At the r2SCAN+rVV10 level, the reaction In (adatom) + Ga (top layer) → In (top layer) + Ga (adatom) (an adatom's exchange into the top layer) on clean GaAs(110) surface (1.35 nm² slab cell) (remark: not checked against measurements) shows a reaction energy (ΔE_rxn) of 0.48 eV.
According to optB88-vdW//rev-vdW-DF2, the reaction Ti(N(CH3)2)2(NH)Cl* → Ti(N(CH3)2)2(NH)* + Cl* on N/Ti-terminated TiN(100) (remark: this method puts whole depositions too far uphill) has a surface reaction energy ΔE, each adsorbate in its own cell of 0.90 eV.